Relaxed structures from a DFT study of Si on Hf's site near the interface of amorphous HfO2 on amorphous InGaZn4O7

They can include metastable forms and reference structures, such as a clean host or a free molecule. Learned potentials proposed many of the starting structures, and made any amorphous part.

A periodic cell (Ga11Hf39In11O157SiZn44, charge +2), relaxed in r2SCAN:
263
Lattice="11 0 0 0 11 0 0 0 26.5684" pbc="T T T"
O 4.388 8.616 0.133
O 10.963 7.106 0.54
O 2.949 6.479 0.676
In 1.478 2.488 0.888
O 9.707 9.469 0.9
O 6.74 8.932 0.959
Zn 7.341 7.086 1.117
Zn 0.125 10.776 1.052
O 6.176 5.529 1.328
O 1.885 9.976 1.332
Zn 5.925 1.78 1.457
O 1.275 4.459 1.463
Zn 2.868 8.361 1.472
O 5.197 10.97 1.518
In 7.986 10.461 1.639
O 10.85 1.55 2.037
Zn 4.421 5.998 1.986
Zn 3.333 0.043 2.11
Zn 10.146 7.893 2.179
O 7.788 1.414 2.322
O 2.638 1.827 2.496
O 5.384 3.237 2.573
Zn 5.523 9.114 2.568
O 8.879 4.098 2.683
Zn 6.918 4.348 2.717
Ga 9.288 2.334 2.797
O 8.409 7.221 2.769
O 4.22 7.775 2.886
Zn 1.459 5.154 3.213
O 3.448 5.388 3.606
O 0.104 6.492 3.613
O 7.043 9.928 3.603
Zn 0.977 1.819 3.728
In 3.726 3.199 3.766
O 10.25 9.157 3.899
O 4.002 10.531 3.953
In 9.033 5.702 4.117
Zn 5.781 0.224 4.385
O 1.702 3.513 4.43
O 9.956 1.847 4.528
O 7.074 4.843 4.628
Ga 3.6 7 4.637
O 2.186 8.334 4.56
Zn 8.223 8.747 4.583
Ga 0.398 7.932 4.738
Zn 10.164 10.914 4.74
O 5.025 2.034 5.025
O 1.28 0.272 5.078
Ga 2.757 10.011 5.142
Zn 6.39 3.306 5.495
O 8.23 7.158 5.666
O 5.058 7.348 5.71
O 10.035 4.944 5.837
Zn 1.035 4.688 5.911
Zn 9.567 3.053 6.117
Zn 6.508 6.093 6.114
O 8.883 10.297 6.077
O 2.405 6.08 6.232
O 6.016 10.826 6.372
O 0.064 7.86 6.531
Ga 1.172 1.351 6.621
O 7.774 2.383 6.721
Zn 5.379 8.954 6.748
Zn 4.683 1.279 6.776
O 3.351 9.483 6.842
Ga 7.713 0.46 6.914
O 0.476 3.007 6.913
O 5.327 4.462 6.862
In 9.438 6.544 7.324
O 2.844 1.11 7.357
Zn 10.295 9.533 7.368
Zn 3.7 5.279 7.493
Zn 2 7.65 7.496
O 10.973 0.385 7.637
O 7.567 5.518 7.955
In 6.553 3.637 8.435
O 6.353 8.328 8.365
Ga 2.682 10.451 8.414
O 5.198 1.997 8.526
O 1.352 9.16 8.605
O 7.692 0.253 8.724
Zn 0.633 3.838 8.725
O 10.586 5.453 8.703
O 9.415 8.352 8.711
O 3.464 6.907 8.84
O 2.595 4.139 8.872
Zn 3.289 2.344 9.219
Ga 0.205 0.901 9.402
Zn 4.638 8.347 9.464
Zn 5.761 0.487 9.592
In 6.712 6.448 9.626
O 4.181 10.238 9.567
O 2.02 0.772 9.769
In 7.766 9.325 9.776
O 10.706 2.568 9.876
O 5.31 4.877 10.015
In 0.001 8.884 10.245
O 10.072 10.824 10.312
Zn 8.283 1.341 10.403
O 7.341 3.092 10.408
In 3.233 5.503 10.438
Ga 10.286 5.851 10.447
O 8.428 6.078 10.857
O 0.642 7.003 10.873
O 6.033 7.991 10.885
O 4.004 2.092 11.068
O 6.938 10.952 11.062
Zn 5.533 3.344 11.355
O 8.992 8.806 11.48
In 3.244 10.95 11.492
Zn 8.406 4.237 11.632
O 1.591 9.655 11.588
O 10.412 4.51 11.746
Zn 10.803 2.581 11.835
O 2.295 4.511 12.09
O 3.731 6.839 12.117
Zn 2.066 7.914 12.112
Zn 9.484 10.585 12.19
O 9.102 1.56 12.269
Zn 2.734 2.628 12.515
Zn 8.282 7.341 12.5
O 4.725 9.798 12.543
Ga 5.149 7.962 12.616
Zn 6.414 10.789 12.898
Zn 0.554 5.375 13.073
O 0.963 1.828 13.198
O 5.126 3.998 13.17
O 3.659 0.983 13.436
O 6.553 7.002 13.415
Zn 3.509 5.213 13.542
O 8.177 4.089 13.556
O 1.323 7.049 13.63
O 6.538 1.602 13.757
Ga 8.276 2.262 13.809
O 9.496 6.65 13.87
O 10.198 9.984 13.867
Zn 6.513 5.072 13.967
Zn 0.913 10.973 14.114
Zn 10.73 8.106 14.198
O 7.196 9.586 14.251
O 2.223 9.629 14.399
O 2.937 3.208 14.512
Zn 4.07 10.274 14.516
O 4.598 8.273 14.643
Hf 4.827 2.275 14.667
O 10.947 4.307 14.754
O 9.295 1.539 15.164
Hf 1.123 2.759 15.158
O 3.152 5.879 15.337
Hf 2.473 7.846 15.329
Hf 9.335 5.39 15.441
Hf 8.734 10.278 15.369
Hf 6.554 7.865 15.485
O 7.301 5.935 15.626
O 4.766 0.671 15.945
O 0.832 0.925 15.958
O 5.168 3.799 15.992
O 0.542 7.634 15.99
O 8.542 8.38 16.115
O 8.242 3.836 16.233
O 7.532 0.447 16.527
O 10.44 9.987 16.52
O 1.865 3.506 16.936
Hf 3.465 4.817 17.015
O 5.328 6.506 16.962
O 5.915 9.084 17.002
Hf 8.685 2.107 17.129
O 2.95 8.605 17.071
Hf 6.582 4.752 17.337
O 9.782 6.046 17.323
Si 0.395 0.058 17.421
Hf 10.345 8.06 17.513
Hf 5.803 0.047 17.62
O 10.097 0.915 18.128
O 10.164 3.443 18.112
Hf 4.464 7.943 18.11
O 1.615 0.854 18.236
O 7.236 2.877 18.293
O 3.029 6.244 18.397
O 4.868 4.266 18.456
O 0.261 9.743 18.637
Hf 0.909 2.616 18.707
O 7.54 5.837 18.802
O 8.788 8.601 18.896
O 4.642 9.919 18.923
O 7.406 0.228 18.985
O 5.084 1.533 19.205
Hf 9.373 5.037 19.234
O 0.533 7.271 19.203
O 2.293 3.885 19.449
Hf 9.219 10.509 19.642
O 5.577 7.452 19.832
Hf 4.193 3.32 20.093
Hf 1.854 5.844 20.112
Hf 7.109 1.964 20.225
Hf 7.606 7.659 20.242
O 8.598 3.602 20.438
Hf 1.063 8.922 20.37
Hf 4.336 0.005 20.547
O 10.964 4.987 20.525
O 0.477 2.104 20.632
O 2.371 10.446 20.602
O 8.849 1.092 20.811
O 2.676 7.688 20.845
O 8.91 6.388 20.947
O 5.91 3.42 21.126
O 10.799 10.405 21.083
O 3.325 1.746 21.166
O 3.653 5.16 21.216
O 8.291 9.506 21.255
O 6.132 0.551 21.439
Hf 9.804 2.611 21.739
Hf 4.694 7.351 21.672
Hf 1.568 0.841 21.871
O 4.7 9.46 21.878
O 10.968 7.991 21.999
O 6.695 7.979 22.158
O 1.4 5.899 22.343
Hf 10.229 5.955 22.458
O 5.811 5.872 22.673
Hf 6.583 10.032 22.689
O 7.891 2.519 22.762
Hf 9.942 9.844 22.911
O 10.814 1.159 23.027
O 1.781 3.217 22.99
Hf 6.527 4.049 22.991
O 1.494 9.775 23.018
O 10.349 3.988 23.129
Hf 2.967 4.699 23.142
O 3.61 7.228 23.392
Hf 1.602 7.735 23.371
O 8.303 5.452 23.506
O 4.631 3.486 23.644
O 8.296 10.871 23.554
O 8.887 8.215 23.744
O 2.394 0.971 23.805
Hf 7.111 7.082 24.092
O 5.745 0.618 24.256
O 0.021 6.772 24.435
Hf 0.568 2.496 24.532
O 6.094 8.906 24.501
Hf 7.748 1.448 24.707
O 10.741 9.722 24.825
Hf 4.064 1.879 24.86
Zn 9.132 4.139 24.855
O 2.51 5.612 24.895
O 7.168 3.544 25.008
Hf 1.829 10.43 25.048
O 9.532 2.166 25.12
O 2.176 8.412 25.215
O 5.621 6.121 25.278
Hf 3.908 7.137 25.491
O 2.418 2.892 25.634
Hf 9.874 8.08 25.647
O 10.988 4.142 25.688
O 3.677 0.038 25.781
O 8.178 7.04 25.919
O 0.795 0.91 26.056
Hf 5.561 10.168 26.074
O 7.325 0.319 26.339
Zn 5.922 4.409 26.282
O 5.161 2.597 26.398
Hf 1.113 5.637 26.409

A periodic cell (Ga11Hf39In11O157SiZn44, charge +2), relaxed in r2SCAN:
263
Lattice="11 0 0 0 11 0 0 0 26.5684" pbc="T T T"
O 4.377 8.59 0.121
O 10.899 7.113 0.555
O 2.924 6.47 0.651
In 1.51 2.485 0.85
O 6.742 8.959 0.925
O 9.702 9.5 0.854
Zn 0.173 10.767 1.036
Zn 7.326 7.104 1.111
O 6.164 5.539 1.307
Zn 5.911 1.771 1.422
O 1.298 4.449 1.473
Zn 2.851 8.357 1.452
O 5.158 10.959 1.53
O 1.84 9.938 1.581
In 7.979 10.503 1.58
O 10.886 1.557 2.007
Zn 4.41 6.015 1.957
Zn 3.323 0.026 2.197
Zn 10.165 7.942 2.186
O 7.811 1.435 2.294
O 2.655 1.839 2.478
Zn 5.529 9.135 2.543
O 5.432 3.217 2.585
O 8.918 4.116 2.646
Ga 9.322 2.349 2.748
Zn 6.946 4.359 2.682
O 8.42 7.24 2.769
O 4.233 7.787 2.869
Zn 1.481 5.152 3.221
O 3.469 5.395 3.597
O 0.131 6.5 3.64
O 7.061 9.943 3.581
Zn 1 1.816 3.721
In 3.757 3.2 3.742
O 10.261 9.154 3.915
O 4.027 10.547 4.036
In 9.081 5.688 4.104
Zn 5.821 0.236 4.396
O 1.739 3.503 4.433
Zn 8.215 8.654 4.435
O 9.975 1.863 4.491
O 7.125 4.853 4.603
Ga 3.629 7.016 4.608
O 2.212 8.337 4.59
Zn 10.152 10.928 4.709
Ga 0.424 7.943 4.764
O 5.052 2.049 5.036
O 1.294 0.277 5.105
Ga 2.763 10.009 5.194
Zn 6.409 3.337 5.47
O 8.313 7.168 5.657
O 5.089 7.361 5.68
Zn 1.083 4.652 5.915
O 10.089 4.936 5.85
Zn 9.597 3.042 6.095
Zn 6.566 6.121 6.072
O 8.932 10.403 6.124
O 2.418 6.066 6.234
O 6.043 10.841 6.397
O 0.129 7.922 6.579
Ga 1.215 1.31 6.67
O 7.801 2.404 6.743
Zn 5.415 8.97 6.691
Zn 4.696 1.293 6.776
O 0.483 2.957 6.925
O 5.413 4.488 6.867
O 3.325 9.458 6.911
Ga 7.721 0.493 6.965
In 9.525 6.537 7.312
O 2.889 1.093 7.424
Zn 3.75 5.253 7.427
Zn 10.218 9.55 7.355
Zn 2.033 7.649 7.531
O 0.182 0.236 7.761
O 7.707 5.474 7.94
O 6.408 8.313 8.288
In 6.642 3.615 8.409
O 5.264 2.002 8.517
Ga 2.702 10.426 8.509
Zn 0.684 3.857 8.713
O 10.747 5.559 8.749
O 9.417 8.369 8.737
O 7.738 0.262 8.788
O 2.66 4.099 8.841
O 3.543 6.856 8.781
O 1.538 9.024 8.904
Zn 3.353 2.317 9.237
Zn 4.68 8.318 9.326
Ga 0.314 0.888 9.494
In 6.817 6.425 9.545
Zn 5.789 0.53 9.624
O 4.263 10.2 9.632
O 10.755 2.568 9.829
In 7.73 9.335 9.792
O 2.122 0.735 9.878
O 5.41 4.882 10.009
In 10.931 8.882 10.268
O 7.421 3.102 10.414
In 3.34 5.478 10.372
O 10.192 10.84 10.45
Zn 8.264 1.321 10.516
Ga 10.329 5.88 10.488
O 6.125 7.982 10.764
O 8.465 6.103 10.885
O 4.129 2.07 11.092
O 0.55 7.111 11.122
O 6.88 10.957 11.145
Zn 5.634 3.349 11.355
O 8.94 8.858 11.5
In 3.499 10.942 11.579
Zn 8.451 4.254 11.664
O 10.464 4.529 11.75
Zn 10.767 2.596 11.78
O 2.328 4.571 11.992
O 3.775 6.872 12.033
O 1.755 9.807 12.036
Zn 2.117 7.934 12.196
Zn 9.456 10.584 12.294
O 9.111 1.56 12.353
Zn 2.735 2.654 12.365
Ga 5.264 7.902 12.393
Zn 8.33 7.374 12.552
O 4.812 9.624 12.794
O 1.036 1.775 12.965
O 5.206 4.019 13.148
Zn 0.621 5.444 13.083
Zn 6.49 10.77 13.05
Zn 3.555 5.149 13.448
O 3.758 0.817 13.529
O 6.516 7.128 13.488
O 8.237 4.106 13.579
Zn 1.193 10.805 13.667
O 6.617 1.631 13.843
O 1.474 7.098 13.783
O 9.551 6.66 13.866
O 10.332 9.948 13.888
Ga 8.361 2.283 13.956
Zn 6.535 5.1 13.979
Zn 10.803 8.07 14.324
O 2.935 3.138 14.357
O 7.437 9.672 14.355
Hf 4.832 2.24 14.647
O 10.998 4.285 14.654
Zn 4.073 10.166 14.728
Hf 1.106 2.636 14.955
O 2.095 9.602 15.034
O 9.573 1.61 15.228
O 3.199 5.668 15.231
Hf 9.355 5.303 15.384
O 4.446 8.312 15.412
O 1.229 0.705 15.502
Hf 9.025 10.319 15.483
O 7.343 5.936 15.551
Hf 6.675 7.929 15.581
Hf 2.414 7.502 15.688
O 4.822 0.753 16.02
O 5.113 3.799 16.021
O 0.446 7.274 16.106
O 8.214 3.772 16.187
O 8.678 8.429 16.189
O 7.701 0.496 16.516
O 10.847 9.811 16.565
Si 1.452 10.375 16.599
O 1.816 3.211 16.787
Hf 3.359 4.62 16.959
O 5.726 6.737 17.087
O 6.116 9.26 17.073
Hf 8.745 2.127 17.26
Hf 6.61 4.808 17.341
O 9.51 5.98 17.281
O 2.452 9.113 17.25
Hf 5.936 0.194 17.642
O 3.052 6.589 17.554
Hf 10.245 7.944 17.596
O 1.697 0.515 17.81
Hf 4.513 8.168 17.911
O 10.254 3.484 18.125
O 10.101 0.966 18.288
O 7.229 2.936 18.32
O 4.8 4.456 18.422
Hf 0.827 2.231 18.486
O 8.561 8.626 18.843
O 4.613 10.059 18.81
O 7.529 5.801 18.933
O 7.479 0.353 19.019
O 10.97 9.245 19.026
O 0.19 6.574 19.148
O 5.088 1.615 19.18
O 2.237 3.962 19.155
Hf 9.48 5.123 19.243
O 5.419 7.554 19.695
Hf 9.301 10.528 19.65
Hf 4.155 3.365 20.024
Hf 7.516 7.602 20.159
Hf 7.163 2.033 20.309
Hf 1.592 5.599 20.278
O 8.573 3.646 20.43
Hf 4.315 0.082 20.48
O 0.562 2.069 20.489
O 2.341 10.513 20.531
O 2.58 7.491 20.616
Hf 1.105 8.95 20.564
O 8.931 1.151 20.868
O 10.822 4.671 20.856
O 8.937 6.455 20.951
O 3.288 1.806 21.08
O 5.844 3.476 21.092
O 3.462 4.99 21.243
O 10.844 10.477 21.193
O 8.3 9.535 21.289
O 6.097 0.568 21.419
Hf 9.93 2.759 21.63
Hf 4.574 7.391 21.586
O 4.631 9.477 21.772
Hf 1.551 0.893 21.868
O 6.609 7.992 22.073
O 10.929 7.978 22.074
O 1.297 5.871 22.395
O 5.688 5.9 22.566
Hf 10.061 5.958 22.567
Hf 6.519 10.027 22.632
O 7.788 2.542 22.704
O 1.633 3.151 22.913
O 1.661 9.657 22.939
Hf 9.802 9.848 22.859
O 10.803 1.216 23.018
Hf 6.451 4.085 22.964
Hf 2.852 4.6 23.176
O 10.205 3.967 23.28
O 3.525 7.292 23.339
O 8.161 5.462 23.464
Hf 1.493 7.672 23.489
O 4.556 3.479 23.641
O 8.197 10.846 23.578
O 2.477 0.933 23.724
O 8.813 8.168 23.719
Hf 7.01 7.1 24.041
O 5.662 0.624 24.247
O 10.895 6.71 24.516
O 6.006 8.915 24.456
Hf 0.421 2.508 24.554
Hf 7.678 1.48 24.653
O 10.755 9.638 24.703
Hf 4.037 1.859 24.86
O 2.385 5.685 24.853
Hf 1.825 10.423 24.928
O 7.101 3.555 24.993
Zn 9.031 4.128 24.953
O 9.453 2.097 25.179
O 5.544 6.089 25.207
O 2.12 8.424 25.288
O 2.33 2.933 25.534
Hf 3.861 7.145 25.457
Hf 9.793 8.088 25.65
O 3.61 0.021 25.808
O 10.883 4.129 25.791
O 8.099 7.04 25.884
O 0.804 0.866 26.009
Hf 5.51 10.17 26.063
O 7.224 0.378 26.326
Zn 5.861 4.406 26.277
O 5.056 2.616 26.418
Hf 1.043 5.635 26.434

A periodic cell (Ga11Hf39In11O157SiZn44, charge +2), relaxed in r2SCAN:
263
Lattice="11 0 0 0 11 0 0 0 26.5684" pbc="T T T"
O 4.388 8.592 0.177
O 10.929 7.086 0.579
O 2.952 6.466 0.68
In 1.476 2.475 0.862
O 6.756 8.932 0.938
O 9.715 9.468 0.869
Zn 0.175 10.745 1.036
Zn 7.341 7.078 1.114
O 6.18 5.51 1.292
Zn 5.919 1.748 1.438
O 1.325 4.44 1.488
Zn 2.856 8.328 1.503
O 1.852 9.919 1.549
O 5.166 10.947 1.534
In 7.994 10.461 1.609
O 10.875 1.523 2.017
Zn 4.43 5.97 1.972
Zn 3.326 0.008 2.183
Zn 10.175 7.908 2.202
O 7.805 1.399 2.311
O 2.645 1.811 2.477
Zn 5.534 9.095 2.538
O 5.42 3.206 2.57
O 8.923 4.079 2.638
Zn 6.952 4.329 2.67
Ga 9.316 2.313 2.76
O 8.427 7.207 2.77
O 4.253 7.741 2.893
Zn 1.489 5.12 3.239
O 3.478 5.351 3.605
O 0.132 6.455 3.648
O 7.065 9.903 3.587
Zn 1.001 1.779 3.723
In 3.752 3.16 3.739
O 10.277 9.113 3.911
O 4.02 10.502 4.019
In 9.084 5.651 4.098
Zn 5.811 0.19 4.381
O 1.739 3.461 4.44
O 9.972 1.818 4.497
Zn 8.227 8.632 4.46
O 7.131 4.81 4.593
Ga 3.635 6.966 4.618
O 2.216 8.289 4.575
Zn 10.171 10.884 4.702
Ga 0.43 7.897 4.767
O 5.05 1.994 5.017
O 1.292 0.23 5.093
Ga 2.761 9.963 5.18
Zn 6.407 3.285 5.431
O 8.324 7.126 5.65
O 5.089 7.298 5.699
O 10.088 4.885 5.844
Zn 1.078 4.605 5.918
Zn 9.589 2.996 6.09
Zn 6.575 6.068 6.062
O 8.928 10.328 6.091
O 2.416 6.019 6.227
O 6.032 10.785 6.382
O 0.136 7.875 6.578
Ga 1.212 1.259 6.661
O 7.791 2.341 6.712
Zn 5.406 8.918 6.689
Zn 4.686 1.246 6.762
O 5.39 4.408 6.833
Ga 7.718 0.431 6.918
O 0.474 2.902 6.92
O 3.322 9.404 6.895
In 9.529 6.481 7.299
Zn 10.215 9.497 7.347
O 2.882 1.035 7.411
Zn 3.75 5.201 7.413
Zn 2.044 7.598 7.519
O 0.175 0.181 7.742
O 7.693 5.41 7.883
O 6.404 8.258 8.282
In 6.612 3.546 8.364
O 5.247 1.92 8.519
Ga 2.712 10.368 8.499
O 7.76 0.185 8.736
Zn 0.688 3.791 8.703
O 10.77 5.506 8.728
O 9.431 8.293 8.722
O 2.657 4.04 8.827
O 3.553 6.802 8.768
O 1.558 8.958 8.903
Zn 3.347 2.258 9.25
Zn 4.683 8.262 9.343
Ga 0.32 0.816 9.482
In 6.794 6.353 9.484
Zn 5.803 0.426 9.58
O 4.263 10.14 9.62
O 10.801 2.502 9.846
In 7.752 9.25 9.771
O 2.127 0.67 9.868
O 5.388 4.822 9.962
O 7.4 3.042 10.33
In 3.318 5.418 10.349
In 10.955 8.788 10.255
Zn 8.263 1.272 10.381
O 10.211 10.723 10.393
Ga 10.349 5.822 10.464
O 8.472 6.049 10.801
O 6.171 7.886 10.761
O 4.075 2.057 11.121
O 0.581 7.031 11.149
O 6.913 10.854 11.089
Zn 5.63 3.3 11.318
O 8.954 8.755 11.496
Zn 8.434 4.211 11.56
In 3.486 10.915 11.59
O 10.453 4.49 11.737
Zn 10.819 2.584 11.8
O 2.306 4.565 12.017
O 3.78 6.836 11.975
O 1.734 9.815 12.072
O 9.138 1.502 12.152
Zn 2.197 7.963 12.183
Zn 9.385 10.525 12.199
Ga 5.279 7.851 12.37
Zn 2.741 2.659 12.468
Zn 8.291 7.232 12.483
O 4.736 9.542 12.704
Zn 0.626 5.493 13.034
Zn 6.336 10.659 12.971
O 5.239 4.026 13.086
O 1.007 1.873 13.155
O 8.142 4.012 13.433
Zn 3.637 5.186 13.363
O 3.769 0.833 13.538
O 6.485 7.07 13.534
O 6.529 1.532 13.599
Ga 8.246 2.211 13.649
Zn 1.034 10.898 13.557
O 9.6 6.585 13.756
O 1.473 7.279 13.81
O 10.29 9.967 13.841
Zn 6.598 5.017 14.103
Zn 10.703 8.106 14.13
O 7.327 9.615 14.312
O 3.07 3.21 14.457
Hf 4.903 2.285 14.556
O 0.193 4.408 14.719
O 9.248 1.428 14.939
Hf 1.18 2.745 15.133
O 3.352 5.861 15.103
Zn 3.701 10.558 15.099
O 1.719 0.127 15.417
Hf 8.88 10.412 15.368
Hf 6.893 7.905 15.542
Hf 9.635 5.556 15.563
O 7.583 5.963 15.579
O 3.803 8.73 15.733
O 5.439 3.93 15.846
Hf 2.243 7.455 15.759
O 0.169 7.118 15.961
O 4.864 0.946 16.07
O 8.757 8.401 16.098
O 8.54 3.932 16.266
O 7.737 0.508 16.649
O 10.994 2.15 16.581
O 10.485 10.234 16.635
Hf 3.667 4.733 16.753
O 2.18 3.398 16.878
O 5.689 6.669 16.883
O 6.131 9.215 16.94
Si 1.102 10.547 16.866
Hf 8.989 2.159 17.064
O 1.553 8.98 17.101
Hf 6.806 4.772 17.334
O 9.576 6.138 17.543
O 3.05 6.612 17.52
Hf 5.949 0.179 17.63
Hf 10.33 8.087 17.62
Hf 4.609 8.086 17.817
O 1.582 0.601 17.987
O 7.345 2.891 18.238
O 10.263 3.665 18.438
O 4.882 4.394 18.361
Hf 0.866 2.445 18.487
O 9.885 1.128 18.624
O 4.496 10.021 18.65
O 8.589 8.602 18.834
O 7.465 5.825 18.975
O 10.897 9.485 19.012
O 7.306 0.171 19.147
O 5.085 1.61 19.126
O 0.381 6.943 19.333
O 2.18 3.952 19.377
Hf 9.408 5.2 19.404
O 5.447 7.566 19.66
Hf 9.218 10.514 19.707
Hf 4.126 3.359 19.982
Hf 7.118 2.047 20.178
Hf 7.505 7.652 20.192
Hf 4.276 0.025 20.393
Hf 1.624 5.662 20.369
O 8.476 3.708 20.541
Hf 1.018 8.867 20.494
O 2.317 10.417 20.528
O 0.544 2.083 20.551
O 2.626 7.541 20.706
O 8.853 1.201 20.898
O 10.796 4.799 20.933
O 3.277 1.743 21.017
O 8.896 6.528 21.047
O 5.82 3.408 21.082
O 3.571 5.1 21.218
O 8.251 9.526 21.321
O 10.809 10.428 21.256
O 6.038 0.596 21.405
Hf 9.942 2.79 21.642
Hf 4.578 7.352 21.56
O 4.63 9.469 21.719
Hf 1.529 0.832 21.822
O 6.578 7.999 22.11
O 10.96 7.966 22.107
O 1.369 5.889 22.442
O 5.761 5.856 22.561
Hf 6.446 10.077 22.647
Hf 10.072 6.001 22.657
O 7.878 2.481 22.777
Hf 6.51 4.034 22.922
Hf 9.789 9.759 22.896
O 10.823 1.285 22.996
O 1.759 3.263 22.98
O 1.696 9.676 22.996
Hf 2.993 4.689 23.189
O 10.269 3.975 23.301
O 3.597 7.252 23.357
O 8.189 5.407 23.522
Hf 1.569 7.699 23.485
O 4.636 3.464 23.64
O 8.2 10.774 23.612
O 2.405 0.984 23.744
O 8.881 8.035 23.692
Hf 7.013 7.071 24.031
O 5.698 0.58 24.226
Hf 0.53 2.512 24.521
O 5.992 8.872 24.487
O 10.981 6.701 24.555
Hf 7.739 1.422 24.696
O 10.747 9.617 24.728
Hf 4.047 1.852 24.837
O 2.478 5.661 24.903
O 7.134 3.497 24.977
Zn 9.086 4.064 24.955
Hf 1.838 10.422 24.957
O 9.509 2.083 25.189
O 5.571 6.062 25.214
O 2.166 8.414 25.296
Hf 3.906 7.154 25.495
O 2.411 2.894 25.602
Hf 9.829 8.047 25.685
O 3.645 0.009 25.771
O 10.961 4.09 25.804
O 8.117 7.041 25.889
O 0.816 0.859 26.025
Hf 5.532 10.145 26.08
O 7.254 0.332 26.346
Zn 5.895 4.383 26.255
O 5.143 2.581 26.384
Hf 1.094 5.623 26.441
